Calculated properties

Compound, Symmetry, System, Method, Result, lab value
AsO2, C2/c, -, r2SCAN+rVV10, energy of formation -1.22 eV per atom, As2O4 (phase not stated): formation enthalpy -800.1 kJ/mol (298 K)
cubic hafnium vanadate, "Pa3̄, cubic", element: O, r2SCAN+U, energy of a vacancy of O in a face 3.25 eV, -
Y₄SiTe₃, "Cmmm, orthorhombic", -, DFT (r2SCAN), energy of formation -1.47 eV per atom, -
Ti₂TcAl, "Pmma, orthorhombic", -, DFT (r2SCAN), volume 15.4 Å³ per atom, -
Ba₄Zn₄Ge₁₉ (112̄0), "R3c, rhombohedral", -, DFT (r2SCAN), surface energy 0.81 J/m², -
Mg₄TeSe₃, "P6̄m2, hexagonal", -, DFT (r2SCAN), volume 22.0 Å³ per atom, -
PbSnP₄N₈, "Cm, monoclinic", -, hybrid DFT (HSE06), calculated least direct gap 3.87 eV; calculated band gap with spin-orbit coupling 3.55 eV, -
KNaSr4Ti4Ta2N12, P4/nmm, -, DFT (r2SCAN), energy of formation -1.40 eV per atom, -
Zn₃Ga₂GeSe₄S₄, "P4̄, tetragonal", -, r2SCAN+rVV10, volume 21.9 Å³ per atom, -
MgTiN₂ (101̄4), "R3̄m, rhombohedral", -, DFT (r2SCAN), ionization potential 4.31 eV, -
NiPd₇In₂Al₂ (100), "Pm, monoclinic", no spin, r2SCAN+rVV10, surface energy 1.78 J/m², -
CoAl₅, "I4/mcm, tetragonal", -, DFT (r2SCAN), energy of the cheapest swap of two unlike atoms 2.25 eV, -
LiIn2AsTeSe, Imm2, -, r2SCAN+rVV10, calculated band gap 0.74 eV, -
MgZn₁₃P₄Se₈, "P4̄2m, tetragonal", -, r2SCAN+rVV10, calculated band gap 1.03 eV, -
Mo₃Ge₅, "P4̄n2, tetragonal", -, DFT (r2SCAN), energy of formation -0.06 eV per atom, -
KZr2RhIr3PdAl2SbAs, P3m1, -, DFT (r2SCAN), net moment 0.00 μB per atom, -
La₁₂AgIr₅O₃₆, "P1̄, triclinic", -, hybrid DFT (HSE06), calculated band gap 0.00 eV, -
Sc₂InN, "P6₃/mmc, hexagonal", -, DFT (r2SCAN), energy of formation -1.33 eV per atom, -
MgV₂F₁₂, "P2₁, monoclinic", -, r2SCAN+U+rVV10, "barrier to sliding 1.02 meV/Å²; barrier to sliding, at the harder gap if there are two 1.02 meV/Å²", -
Ac2GaN3, C2/c, (010) surface, DFT (r2SCAN), surface energy 0.97 J/m², -
MnHf₂O₅ (023), "Cmcm, orthorhombic", -, DFT (r2SCAN), surface energy 1.08 J/m², -
SrBi2O4, C2/m, (001) surface, r2SCAN+U, surface energy 0.05 J/m², -
LiAg₂GaF₆, "P2₁/c, monoclinic", -, DFT (r2SCAN), net moment 0.00 μB per atom, -
ZrAl₂Si (001), "Pmma, orthorhombic", -, DFT (r2SCAN), surface energy 1.08 J/m², -
Sc2CoAl3, P63/mmc, -, DFT (r2SCAN), volume 16.5 Å³ per atom, -
CaLaN₃, "P4/nmm, tetragonal", -, DFT (r2SCAN), net moment 0.00 μB per atom, -
Zn₃In₆P₈, "I4̄m2, tetragonal", -, r2SCAN+rVV10, density 4.77 g/cm³; energy above competing phases 58 meV/atom; cohesive energy 3.17 eV/atom; states at Fermi level 0.06 per eV per atom, -
Hf₅In₂B₈, "P3̄m1, trigonal", -, DFT (r2SCAN), energy of formation -0.87 eV per atom, -
Ca2Co3O8, R-3m, -, r2SCAN+U, shear modulus 61 GPa; Young's modulus 159 GPa, -
delafossite copper aluminum dioxide, "R3̄m, rhombohedral", -, "RPA on RPBE's orbitals, for r2SCAN's lowest face", surface energy by the RPA 1.07 J/m², -
Sn₂GeMo₃O₁₂, "Pnma, orthorhombic", -, DFT (r2SCAN), volume 17.4 Å³ per atom, -
hafnium zirconate (HfZrO₄), "P1̄, triclinic", -, DFT (r2SCAN), "electronic permittivity 4.70; lowest optical vibration at Γ 112 cm⁻¹; highest vibration at Γ, with the longitudinal shift 806 cm⁻¹", -